Simulation summary

Sr₂Rh₂Ga (C2/c, no. 15) by r²SCAN (remark: metallic, and in good metals electrons carry most of the heat) → bulk over shear modulus 2.46, longitudinal sound speed 4.00 km/s, transverse sound speed 2.05 km/s, mean sound speed 2.30 km/s, Debye temperature 241 K, minimum lattice thermal conductivity 0.56 W/(m K)
C10H10Cl2Cr2N2O6 (P21/c) by r2SCAN+rVV10 → electrons per atom (filled shells, N 2p) 3.5, band centre from the valence band top (filled shells, N 2p) -6.42 eV, electrons per atom (filled shells, H 1s) 0.6, band centre from the valence band top (filled shells, H 1s) -5.88 eV, electrons per atom (filled shells, Cr 3d) 4.0, band centre from the valence band top (filled shells, Cr 3d) -3.24 eV
Sr₃RhBi (C2/m, no. 12) by r2SCAN+rVV10 → states at the Fermi level 0.26 per eV per atom
Y₄AuTe₂Se (P2/m, no. 10) by r2SCAN+rVV10 → nearest neighbours (Y–Au) 2.87 Å, nearest neighbours (Y–Se) 2.91 Å, nearest neighbours (Y–Te) 3.09 Å